First-principles data

compound  space group  functional  result
Zn6Ca  Pnma  r²SCAN  formation energy from the elements -0.2 eV atom⁻¹
ScHf3  P63/mmc  r²SCAN  DOS(EF) (with SOC) 0.61 per eV per atom; atomisation energy per atom including spin-orbit effects 5.51 eV atom⁻¹
Cu3K2Ge5O14  P-1  r²SCAN  hull distance 27 meV per atom; cohesive energy 4.62 eV atom⁻¹; D_calc 4.36 g/cm^3
HfNiF6  R-3  r2SCAN+U  elastic tensor component C15 -0.9 GPa
Zn5Pd  Cmmm  r²SCAN  density of states at the Fermi level 0.24 per eV per atom
CsCo2PuCl8  R32  r2SCAN+U  m(Co) 2.56 Bohr magnetons; m(Pu) -4.72 Bohr magnetons
Ru5Si3  P63/mcm  r²SCAN  L* (CIELAB colour) 77; a* 2; CIE 1976 b* coordinate 0.00; chroma C* 2
GaAgO2  R3m  r²SCAN  D_calc 7.50 g/cm^3
InRu5Ta4  P4/mmm  r²SCAN  net spin magnetisation including spin-orbit coupling 1.54 μB per formula unit
AgBS2  C2/c  r2SCAN+rVV10  effective electron mass at 23° to the a direction 0.59 m_0; electron effective mass at 23° from the normal to the ab plane 0.75 m_0; effective electron mass in the b direction 0.76 m_0
Eu5O10Se2I3  C2/m  r²SCAN  Eu-5d N(EF) per eV per Eu atom 0.035; Eu-4f N(EF) per eV per Eu atom 1.62; Se-4p N(EF) per eV per Se atom 0.021; I-5p N(EF) per eV per I atom 0.61; O-2p N(EF) per eV per O atom 0.066
CdMgGe2As4  I-4  HSE06  calculated E_gap 1.1 eV